Calculated properties

bond-breaking step Ru(CH<sub>2</sub>CHCHCH<sub>2</sub>)(CO)<sub>3</sub>* → Ru(CH<sub>2</sub>CHCHCH)(CO)<sub>3</sub>* + H* on oxygen-precovered ruthenium (0001), 10.1 O nm⁻², 1.59 nm² of surface per periodic cell
functional: RPBE//rev-vdW-DF2
energy of the transition state relative to the gas-phase reactant: 2.59 eV
energy of the transition state less that on the clean surface, both relative to the gas: 3.87 eV

reaction Ni(iPr-amd)2* → Ni(iPr-amd)* + iPr-amd* on Al/Ni-terminated NiAl(110) precovered with 1.8 CH3CH(CH2)CH3 per nm², 1.64 nm² cell, iPr-amd: N,N'-diisopropylacetamidinate
functional: RPBE//rev-vdW-DF2
remark: the barrier may be far too high, as the path may not begin at the reactant's lowest pose; the surface itself rearranges; the layer rearranges into a higher form than its reference, and a lower one may exist; any barrier to entering the layer is left out
energy of the transition state relative to the gas-phase reactant: 3.77 eV

bond-breaking step IrF<sub>6</sub>* → IrF<sub>5</sub>* + F* on oxygen-precovered iridium (211), 7.3 O nm⁻², 1.09 nm² of surface per periodic cell
functional: optB88-vdW//rev-vdW-DF2
remark: the same calculation in rev-vdW-DF2 missed its lab check on clean surfaces' barriers; the layer rearranges into a higher form than its reference, and a lower one may exist; any barrier to entering the layer is left out
energy of the transition state relative to the gas-phase reactant: -0.80 eV

elementary step RuCl4* → RuCl3* + Cl* on RuSi(110) (CsCl structure, Ru/Si termination) precovered with 12.3 H nm⁻², surface cell area 0.97 nm²
functional: r2SCAN+rVV10//rev-vdW-DF2
remark: the same calculation in rev-vdW-DF2 missed its lab check on clean surfaces' barriers; the saddle has no imaginary mode on a rigid slab; the layer rearranges into a higher form than its reference, and a lower one may exist; may be bound too weakly, as this method favours another spin
energy of the transition state relative to the gas-phase reactant: -1.97 eV
energy of the transition state less that on the clean surface, both relative to the gas: 2.28 eV